1. Y2Fe2Al (Immm), double counting: fixed, bands: r2scan, kelvin: 600: r²SCAN+DMFT at 600 K with a fixed double counting relative DMFT spectral weight of the magnetic ions at the poorer gap edge (taken as 0 for no gap or a gap set by a wide band) 0.00 %